Calculated properties

crystal, case, theory, remark, result
bare MgO(100), "one impact of a neutral 5 eV H atom, incident along the normal, aimed at a point 0.1 Å from the highest Mg atom, on a line that passes 0.10 Å from Mg at the top and 0.09 Å from O 2.1 Å below the top, slab at 0 K, depths below the host's highest atom, negative above it", r2SCAN molecular dynamics, "one trajectory, not a mean", shortest projectile–atom distance in the 0.3 fs snapshot 3.35 angstrom; shortest projectile–atom distance in the 2.3 fs snapshot 2.72 angstrom; shortest projectile–atom distance in the 4.3 fs snapshot 2.09 angstrom; shortest projectile–atom distance in the 6.4 fs snapshot 1.47 angstrom; shortest projectile–atom distance in the 8.7 fs snapshot 1.09 angstrom; shortest projectile–atom distance in the 10.3 fs snapshot 1.34 angstrom
rearranged NH2/NH-functionalized a-Si3N4 surface, "one impact of a neutral 25 eV O atom, normal impact, in-plane distance from the aim point 1.12 Å for N (depth 4.2 Å) and 0.41 Å for Si (depth 5.2 Å), sample at 0 K, depths referenced to the topmost host atom, negative outward", r2SCAN molecular dynamics, "one trajectory, not a mean; a learned potential made the glass", shortest projectile–atom distance in the 245.6 fs snapshot 1.43 angstrom